Computed values

[DFT-PBEsol] YZnPb₂ (P4/nmm): electronic density of states near the Fermi level (within about 0.2 eV) = 0.466 states/eV per atom
[EV93] ordered Hg₀.₆Cd₀.₄S (R3m), in the Pb₃Cd₂S₅ lattice (remark: doubtful: the gap is so narrow that the bands may be inverted): harmonic mean of the directional hole effective masses = 0.578 m_e
[WC] SrLaInO₄ (I4mm) (remark: without LO-TO splitting): highest Γ-point phonon frequency = 707 cm-1
[DFT-r2SCAN] In₂Al₄AsPSb₄ (Cm): volume per atom = 28.6 A^3/atom
[OFR2] Ba₂CaS₃ (P3̄m1): volume per atom = 28.5 A^3/atom
[TM] TaNb₅Co₄Ni₂ (Imm2): electronic density of states near the Fermi level (within about 0.4 eV) = 0.883 states/eV per atom, spin polarisation near the Fermi level = 12.25 %, maximum spin magnetic moment on a single atom = 0.917 Bohr magnetons
[rev-vdW-DF2] CaLaIrZn (Amm2) (remark: doubtful: it includes the strain energy of another functional's geometry): E_form = -0.45 eV/atom
[DFT-PBEsol] V10MnCuSi4 (I-42m), at 20 GPa: calculated E_g = 0.00 eV
[DFT-HSE06] WPt₂S₄Se₂ (P3m1) (remark: doubtful: it includes the strain energy of another functional's geometry): E_form = -0.37 eV/atom
[DFT-r2SCAN] InAl4P4N (Imm2): E_form = -0.62 eV/atom
[DFT-HSE06] Cs₄Pd₂Te₃Se (Pm): volume per atom = 37.2 A^3/atom
[BEEF-vdW] KHCl₂ (R3̄m), in the KHBr₂ lattice: stiffness matrix element C33 = 17.50 GPa, stiffness matrix element C44 = 2.52 GPa, polycrystalline Poisson's ratio ν (Hill average) = 0.207, longitudinal sound speed in the polycrystalline material = 2.615 km s⁻¹, v_t (polycrystal) = 1.590 km s⁻¹, elastic Debye temperature θ_D = 155.4 K
[r2SCAN+rVV10] Ba₂PtNi₃ (R3̄m): volume per atom = 18.4 A^3/atom
[r2SCAN+rVV10] Zn₄AtI₇ (Cm): E_form = -0.82 eV/atom
[rev-vdW-DF2] MoSn₂S₄Se₂ (C2/m), +2% biaxial strain parallel to (001), zero out-of-plane strain: electronic density of states near the Fermi level (within about 0.2 eV) = 0.490 states/eV per atom, spin polarisation near the Fermi level = 26.68 %, maximum spin magnetic moment on a single atom = 0.609 Bohr magnetons, energy relative to the unstrained structure = 7.523 meV atom⁻¹, average in-plane stress (tensile positive) = 2.664 GPa
[MACE-MPA-0 (machine-learned potential)] CoIrPt₄ (Cmmm): modulus of rigidity (Hill average) = 96.93 GPa, Hill Young's modulus E_H = 259.2 GPa, polycrystalline Poisson's ratio ν (Hill average) = 0.337, longitudinal sound speed in the polycrystalline material = 4.523 km s⁻¹, v_t (polycrystal) = 2.241 km s⁻¹, elastic Debye temperature θ_D = 305.1 K
[DFT-PBEsol] chalcopyrite zinc tin arsenide, under biaxial strain of -0.75% in the (001) plane: energy relative to the unstrained structure = 0.859 meV atom⁻¹, average in-plane stress (tensile positive) = -0.682 GPa
[optB88-vdW] GeIn₂S₄ (I4̄m2): electronic density of states near the Fermi level (within about 0.2 eV) = 0.174 states/eV per atom
[rev-vdW-DF2] TiTeSe2 (Pm), +3.6% uniaxial strain along [100], other dimensions held (remark: doubtful: the average over energy may be far from the value at the Fermi level itself, and can even change the other way): electronic density of states near the Fermi level (within about 0.2 eV) = 0.225 states/eV per atom
[PET-MAD-S 1.6 (machine-learned potential)] PtPd₂Mg (P4/mmm): compression modulus = 138 GPa
[DFT-r2SCAN] Sc6CrIr5 (Immm): net magnetic moment μ = 0.27 μB per atom
[DFT-PBEsol] Sr2Mn3Sb2O2 (I4/mmm), spins alternating (100) planes: calculated E_g = 0.00 eV
[DFT-HSE06] InSbSe₂ (C2/m): calculated minimum vertical band gap = 0.893 eV
[DFT-HSE06] Sn2Te (P63/mmc): compression modulus = 46 GPa
[TASK] CsK₂TlCl₄ (P2/m): harmonic mean of the directional hole effective masses = 2.415 m_e, median optical transition energy = 12.29 eV
[vdW-DF2] aluminum monoxide (Imm2), under biaxial strain of -3% in the (010) plane: calculated minimum vertical band gap = 2.980 eV
[DFT-HSE06] YVSe₄ (I4₁/a): average electron effective mass = 1.30 m_e
[DFT (LDA)] VW₃S₄Te₄ (P3m1): net magnetic moment μ = 0.04 μB per atom
[DFT-r2SCAN] WNi₂ (I4/mmm) (remark: doubtful: the cell is unstable against strain in DFT): stiffness matrix element C11 = 274.6 GPa, stiffness matrix element C12 = 322.1 GPa, stiffness matrix element C13 = 208.3 GPa, stiffness matrix element C33 = 475.2 GPa, stiffness matrix element C44 = 110.7 GPa
[HSE06+D3(BJ)] C₂₆H₁₆O₂ (P2₁/c), under biaxial strain of +1% in the (010) plane (remark: doubtful: the cell isn't fully relaxed): calculated minimum vertical band gap = 2.602 eV, harmonic mean of the directional hole effective masses = 1.990 m_e, energy relative to the unstrained structure = 0.103 meV atom⁻¹, average in-plane stress (tensile positive) = 0.246 GPa
[DFT-PBEsol] KLaSSe (R3m): calculated E_g = 2.28 eV
[SevenNet-0 (machine-learned potential)] CsVCl₆ (R3̄m): frequency of the lowest Γ-point optical mode (negative values denote imaginary frequencies) = -47.41 cm-1